First-principles data

1. Na₂GeS₃ (P2₁/c, monoclinic): r2SCAN stiffness coefficient c11 34.9 GPa, stiffness coefficient c12 8.7 GPa, stiffness coefficient c13 13.5 GPa, stiffness coefficient c22 41.9 GPa, stiffness coefficient c23 13.2 GPa, stiffness coefficient c33 46.7 GPa